Calculated properties

Q: What does HSE06 on r2SCAN geometries give for a Ga atom (with a share of the trapped electrons; neighbours O at 1.88, 1.89 and 1.90 Å; nearest metal Ga at 2.51 Å; 2.52 Å from the defect) at interstitial H (charge -1; as a hydroxyl; nearest metals Zn at 2.5 Å, Ga at 2.5 Å, Ga at 2.5 Å, Ga at 2.6 Å and Ga at 2.8 Å) in amorphous gallium zinc oxide with an atomic Ga:Zn ratio of 5:1 (remark: such values missed their lab check; a learned potential made the glass; metals trap two of the electrons; includes a lasting rearrangement of the glass)?
A: The C_Q (e²qQ/h) of ⁷¹Ga is -23.7 MHz and the asymmetry ηQ of the quadrupole coupling tensor is 0.23.

Q: What does r²SCAN give for a Ga atom (bonded to 5 O; 2.85 Å from the defect) at interstitial H (charge -1; as H on metal; nearest metals Ga at 1.7 Å, In at 2.2 Å, In at 2.8 Å, Ga at 2.9 Å and Ga at 3.1 Å) in amorphous indium gallium oxide with an atomic In:Ga ratio of 2:1 (remark: such values missed their lab check; a learned potential made the glass; the structure isn't a minimum in HSE06; usually not the lowest form at this charge)?
A: The C_Q (e²qQ/h) of ⁷¹Ga is 20.8 MHz and the asymmetry ηQ of the quadrupole coupling tensor is 0.04.

Q: What does r²SCAN give for a Ga atom (bonded to 5 O at 1.88 to 1.97 Å) in amorphous indium gallium oxide with an atomic In:Ga ratio of 1:1 (sample 7, generated by quenching, no defect introduced) (remark: such values missed their lab check; a learned potential made the glass)?
A: The C_Q (e²qQ/h) of ⁷¹Ga is 12.7 MHz and the asymmetry ηQ of the quadrupole coupling tensor is 0.32.

Q: What does HSE06 on r2SCAN geometries give for a Ga atom (bonded to 4 O at 1.85 to 1.89 Å) in amorphous indium gallium oxide with an atomic In:Ga ratio of 1:5 (sample 5, generated by quenching, no defect introduced) (remark: such values missed their lab check; a learned potential made the glass)?
A: The C_Q (e²qQ/h) of ⁷¹Ga is 13.7 MHz.

Task: estimate the LAK on r2SCAN geometries result for a Ga atom (bonded to 4 O; 3.08 Å from the defect) at an O vacancy holding two H (charge 0; as two H on metals; the missing O was bonded to 2 Ga and 1 Zn; nearest metals Ga at 1.7 Å, Ga at 2.9 Å, Ga at 3.1 Å, Zn at 3.6 Å and Ga at 3.7 Å) in amorphous gallium zinc oxide with an atomic Ga:Zn ratio of 1:1 (remark: such values missed their lab check; a learned potential made the glass; includes a lasting rearrangement of the glass).
Answer: C_Q (e²qQ/h) of ⁷¹Ga -15.4 MHz

Q: What does r²SCAN give for a Ga atom (bonded to 4 O at 1.83 to 1.91 Å) in a-In–Ga–Zn–O with cation ratio In:Ga:Zn = 3:1:1 (sample 5, generated by quenching, no defect introduced) (remark: such values missed their lab check; a learned potential made the glass)?
A: The C_Q (e²qQ/h) of ⁷¹Ga is -17.2 MHz and the asymmetry ηQ of the quadrupole coupling tensor is 0.72.

Task: estimate the r²SCAN result for a Ga atom (bonded to 5 O at 1.90 to 2.03 Å) in amorphous-phase Ga₂O₃ (sample 6, generated by quenching, no defect introduced) (remark: such values missed their lab check; a learned potential made the glass).
Answer: C_Q (e²qQ/h) of ⁷¹Ga 15.6 MHz and asymmetry ηQ of the quadrupole coupling tensor 0.62

Task: estimate the r²SCAN result for a Ga atom (with a share of the trapped electrons; neighbours O at 1.90, 1.91 and 1.97 Å; nearest metal In at 2.93 Å; 3.04 Å from the defect) at interstitial H (charge -1; as a hydroxyl; nearest metals Ga at 2.4 Å, In at 2.7 Å, Ga at 3.0 Å, Ga at 3.3 Å and Ga at 3.4 Å) in a-In–Ga–Zn–O with cation ratio In:Ga:Zn = 1:4:1 (remark: such values missed their lab check; a learned potential made the glass; metals trap two of the electrons, and in HSE06 such forms are almost never as stable as charge +1; includes a lasting rearrangement of the glass).
Answer: C_Q (e²qQ/h) of ⁷¹Ga 15.0 MHz and asymmetry ηQ of the quadrupole coupling tensor 0.54